We ran GFN1-xTB (tight binding) on In3P2As (P-4m2) (remark: without LO-TO splitting) and found that its highest-frequency Γ mode without LO–TO splitting is 349 cm-1.

We ran HSE12s on rhombohedral Ge2LaNi (R-3m, no. 166) (remark: without LO-TO splitting) and found that its highest-frequency Γ mode without LO–TO splitting is 227 cm-1.

When cubic Ag3Pd (Pm-3m, no. 221) (in the Ag3Cu lattice) is calculated with EAM (force field) (remark: without LO-TO splitting), the highest-frequency Γ mode without LO–TO splitting is 194 cm-1.

When LiAgPb2Cl6 (R3) is calculated with DFT (PBEsol) (remark: without LO-TO splitting), the highest-frequency Γ mode without LO–TO splitting is 229 cm-1.

We ran PET-OMat-S (machine-learned potential) on RuCuAl (I4mm) (remark: without LO-TO splitting) and found that its highest-frequency Γ mode without LO–TO splitting is 295 cm-1.

We ran HSE06 hybrid DFT on tetragonal AuCaSiZn2 (I4mm, no. 107) (-2.4% uniaxial strain parallel to [100]) (remark: without LO-TO splitting) and found that its highest-frequency Γ mode without LO–TO splitting is 333 cm-1.

When monoclinic HfS2Se2Ti (C2/m, no. 12) is calculated with optB88-vdW (remark: without LO-TO splitting), the highest-frequency Γ mode without LO–TO splitting is 318 cm-1.

We ran MACE-MPA-0 (machine-learned potential) on monoclinic Br2CsFSn (P2_1/m, no. 11) (6 GPa) (remark: without LO-TO splitting) and found that its highest-frequency Γ mode without LO–TO splitting is 426 cm-1.